r²SCAN predicts that a Zn atom (neighbours O at 1.94, 2.06 and 2.17 Å; H at 1.61 Å; nearest metal Zn at 2.89 Å; 1.61 Å from the defect) at an O vacancy holding two H (charge 0; as two H on metals; the missing O was bonded to 2 Ga and 2 Zn; nearest metals Ga at 1.8 Å, Zn at 2.1 Å, Ga at 2.7 Å, Zn at 2.7 Å and Zn at 3.6 Å) in InGaZnO$_4$ in a low-density amorphous state at 5.24 g/cm³ (remark: not checked against measurements; a learned potential made the glass; includes a lasting rearrangement of the glass; with the core hole its sign may differ) has an initial-state Zn 1s core-level shift (CLS) from the mean Zn binding energy in the defect-free film of 0.05 eV and a Zn 1s binding energy shift in the initial-state approximation, relative to the same atom without the defect of 0.02 eV.
r2SCAN-D4//ωB97X-D3(BJ) gives the gas-phase dissociation Bi(NH2)2 → Bi(NH2) + NH2 (remark: not checked against measurements) a bond dissociation energy (BDE) at 0 K of 1.86 eV.
r2SCAN with semicore states gives an O atom (bonded to 1 In, 1 Ga and 2 Zn at 1.91 to 2.20 Å) in amorphous oxide with a metal composition of In:Ga:Zn = 1:3:6 (quenched sample no. 1, free of defects) (remark: such values missed their lab check; a learned potential made the glass) an oxygen-17 quadrupolar coupling C_Q of 1.84 MHz.
LAK on r2SCAN geometries predicts that an O atom (bonded to 2 In and 2 Ga; 2.63 Å from the defect) at interstitial H (charge -1; as H on metal; nearest metals In at 1.8 Å, In at 1.9 Å, Ga at 2.8 Å, Ga at 3.2 Å and In at 3.5 Å) in non-crystalline In-Ga oxide of metal composition In:Ga = 3:1 (remark: such values missed their lab check; a learned potential made the glass; usually not the lowest form at this charge) has an oxygen-17 quadrupolar coupling C_Q of 2.80 MHz.
rev-vdW-DF2 gives BuOH adsorbed on bare TiN(100) (molecularly adsorbed at 0.86 per nm²) a shortest adsorbate–surface O–Ti distance of 2.29 angstrom.
scalar-relativistic r2SCAN gives an isolated neutral Br–Lu atom pair (state: lowest found, ratio: interaction energy / unscreened nuclear repulsion energy) (remark: not checked against measurements) a screening function at r = 0.8 Å of 0.0114, a screening function at r = 0.9 Å of 0.00792, a screening function at r = 1 Å of 0.00557, a screening function at r = 1.1 Å of 0.00393, a screening function at r = 1.2 Å of 0.00281 and a screening function at r = 1.3 Å of 0.00202.
r2SCAN+rVV10 gives polar orthorhombic (Pca21) Hf0.5Zr0.5O2 with Ce on 25% of the cation sites (stress-free, one quasi-random Hf12Zr12Ce8O64 cell) an effective coordination number around Ce of 6.8, a mean bond length of cerium atoms of 2.278 angstrom, an effective coordination number around Hf of 6.7, a mean bond length of hafnium atoms of 2.139 angstrom, an effective coordination number around Zr of 6.7 and a mean bond length of zirconium atoms of 2.155 angstrom.
transition-state theory on CCSD(T)//PBE0-D3(BJ) with Lindemann falloff predicts that the gas-phase reaction Al(EtCp)Cl2 → Al(CH3)Cl2 + cyclo[C(CH2)CHCHCHCH] (remark: the same calculation in ωB97M-V missed its lab check on main-group rates; a bond opens before this saddle, over an unknown barrier) has a log10 of the upper limit to the rate constant in s⁻¹ at 300 °C in 100 Pa of N$_2$ of -6.2.
r2SCAN+rVV10 with HSE06 band edges predicts that the Y$_\text{Zn}$ defect in zincblende zinc telluride (remark: the carriers may be the host's own; this method missed its lab check) has a max. stable charge state q of 1 e.
HSE06 on r2SCAN+rVV10 geometries predicts that the polar Pca2₁ phase of HfO$_2$ with 12.5 cat.% Gd and compensating vacancies on 3.12% of O sites ((001) thin film under 0% biaxial strain, one quasirandom Hf$_{28}$Gd$_4$O$_{62}$ supercell) (remark: not checked against measurements; 4f levels left out) has a computed band gap E$_g$ (counting any defect levels) of 5.39 eV.
PBEsol on r2SCAN+rVV10 geometries predicts that a freestanding Hf$_{0.5}$Zr$_{0.5}$O$_2$ membrane with (101) faces and 8 cation layers, derived from the polar oIII polymorph (Pca2_1) ([001] polar axis, layer-by-layer Hf/Zr ordering, biaxial strain ε = +1.5%, adsorbate-free) (remark: not checked against measurements; it may have no barrier to the lower form; only metastable) has a vacuum level offset ΔE$_{vac}$ (positive polar face minus negative polar face) of -1.51 eV.
r2SCAN+rVV10 with HSE06 band edges gives Ta on B's site in h-BN in P63/mmc (with the pure elements as reservoirs) (remark: not converged with the cell's size; not checked against measurements) an E$_{form}$ (E$_F$ at midgap) of 5.84 eV and an equilibrium charge state for a mid-gap Fermi level of 1 e.
ωB97M(2)//PBE0-D3(BJ) predicts that the gas-phase reaction WF5 → WF4 + F has a molar reaction enthalpy at 298 K of 439.5 kJ mol⁻¹.
PBE0-D3(BJ)//ωB97X-D3(BJ) predicts that the gas-phase oxidative addition TaHCp2 + H2 → TaH3Cp2 (remark: the same calculation in ωB97M-V missed its lab check on transition metals' reaction enthalpies; strong spin-orbit coupling is left out) has a ΔH of reaction at 298 K of -119.4 kJ mol⁻¹.
HSE06 predicts that substitutional defect H_Se in an unsupported 1T-PtSe$_2$ sheet one monolayer thick has a thermodynamically stable charge state with the Fermi level at mid-gap of 0.00 e, an upper limit of the stable charge-state range of 1 e and a minimum stable charge state of -1 e.
RPBE predicts that Ga on Ni's site in MnP-type NiSi in Pnma (remark: not checked against measurements) has a minimum principal component of the elastic dipole tensor (positive = expansive) of 5.4 eV, a middle principal value of the elastic dipole tensor P$_{ij}$ (positive = expands the crystal) of 9.0 eV and a largest eigenvalue of the defect force-dipole tensor (positive when the defect expands the lattice) of 11.4 eV.
LAK on r2SCAN geometries gives an O atom (bonded to 3 Zn; to 1 In and 3 Zn without the defect; 3.11 Å from the defect) at interstitial H (charge -1; as a hydroxyl; nearest metals Zn at 2.7 Å, In at 2.7 Å, In at 2.8 Å, Zn at 2.8 Å and In at 3.0 Å) in non-crystalline In-Zn oxide of metal composition In:Zn = 1:1 (remark: such values missed their lab check; a learned potential made the glass; it may ionize in a larger cell; metals trap two of the electrons, and in HSE06 such forms are almost never as stable as charge +1; includes a lasting rearrangement of the glass) an oxygen-17 quadrupolar coupling C_Q of 3.21 MHz.
RPBE predicts that the fcc Cu(111) / Ti-terminated C49 TiSi2(010) junction (listed from the bottom up, matched at 16:7 surface cells, strained by up to 0.5%, close-packed rows parallel) (remark: the same calculation in r2SCAN missed its lab check; an idealized interface) has a work of adhesion of TiSi$_2$ on Cu of 1.97 J/m².
PBE0-D3(BJ) on r2SCAN+rVV10 geometries gives one Xe atom in hydrogenated amorphous silicon carbonitride (SiCN:H) with 21% H (modelled as Si46N32C26H28) (at one cell's bottleneck, in a ring of 11 Si, 5 C and 6 N atoms, centred 1.83 Å from the nearest atom of the undisturbed glass, closest contact Xe to H 2.49 Å) (remark: not checked against measurements; the glass is a bond-switching model; counted from a lower form of the glass) an E$_{TS}$ − E$_{min}$ for diffusion (TS: highest point of the easiest path through the glass, min: lowest-energy site) of 1.71 eV.
optB88-vdW//r2SCAN+rVV10 predicts that tricarbonyl(trimethylenemethane)ruthenium adsorbed on a full inhibitor layer of 1-octanethiol (bound by OctSH → C8H17S* + ½ H2; 6.1 per nm²), less one molecule per cell, on clean Cu(111) (surface cell area 1.48 nm²) (remark: not checked against measurements) has a molecular ΔE$_{ads}$ (negative for binding) of -0.79 eV.
LC-ωPBE-D3(BJ)/SMD//B3LYP-D4 with no outer waters gives the aqueous equilibrium [Ti(OH)4(H2O)2] + C8H6O4 ⇌ [Ti(C8H5O4)(OH)3(H2O)2] + H2O (ligand, in any protonation state: phthalate) (remark: not checked against measurements, and ωB97M-V/SMD's mean absolute error on binding constants is 8.1 log units) a base-10 logarithm of the equilibrium constant at 25 °C of 6.2.
ωB97M-V//ωB97X-D3(BJ) predicts that the gas-phase dissociative electron attachment e⁻ + Ta(NtBu)(NEtMe)3 → Ta(NEtMe)3 + NtBu⁻ (remark: not checked against measurements) has a 0 K thermochemical threshold energy of 5.92 eV.
r2SCAN on r2SCAN+rVV10 geometries gives a C atom (bonded to 3 H and C; 2.3 Å above the adsorbate-free surface's top heavy atom) of intact adsorbed InEt3 on α-cristobalite SiO$_2$(101) with 4.9 Q³ silanols/nm² (coverage = 0.61/nm2) a Bader charge on C in the ground state of 0.01 e, a Bader charge on C in the core-hole state, including the charge of the hole of -1.09 e and an extra electrons in the adsorbate's Bader volumes with the core hole relative to the ground state (overestimate of charge transfer) of 0.05.
PBEsol predicts that the Σ19 [1-10](331) symmetric tilt boundary in face-centred cubic Rh (remark: not checked against measurements) has a work of separation of 4.15 J/m².